Simulation summary

Compound & Symmetry & Functional & Optical dielectric constant (real part, 633 nm) & Imaginary part of the dielectric constant at a wavelength of 633 nm \\
\hline
Hf2ZnGe2 & C2/m & r2SCAN & 5.4 & 22 \\
La$_2$NSe & R3m & r2SCAN & 2.7 & 4.5 \\
YHfPd2 & P4/mmm & r2SCAN & -5.0 & 9.7 \\
BaSc$_4$S$_6$ & Cmcm & r2SCAN & 3.7 & 1.7 \\
CaLa$_4$Sb$_5$ & Immm & r2SCAN+rVV10 & 5.9 & 7.3 \\
Ca$_2$Zn$_7$ & R$\bar{3}$m & r2SCAN & -13 & 16 \\
Nd$_2$NiB$_{10}$ & Pbam & r2SCAN & 4.3 & 14 \\
Y5NiPb3 & P63/mcm & r2SCAN & 3.2 & 16 \\